DFT results

At the hybrid DFT (HSE06) level, Mg on Hf's site next to Ti on Hf's site in monoclinic HfO2 (P21/c) (net spin 0 μB at charge -2 and 1 μB at charge -3) (remark: the pair isn't bound at some charges; the host also self-traps holes; such energies were too low in their lab check) shows a vertical emission energy if radiative (hole capture at charge -3) of 3.32 eV and a vertical photoionization energy (hole release from charge -2) of 5.45 eV.